{"compound": "monoclinic CoSmB₅O₁₀", "space_group": "P2₁/c, #14", "method": "r2SCAN+U", "Pugh's ductility index (B/G)": 2.15, "P-wave velocity VP [km s⁻¹]": 7.65, "transverse wave speed cT [km s⁻¹]": 4.10, "mean sound velocity vm [km s⁻¹]": 4.58, "Debye characteristic temperature [K]": 654, "theoretical minimum κL [W m⁻¹ K⁻¹]": 2.0}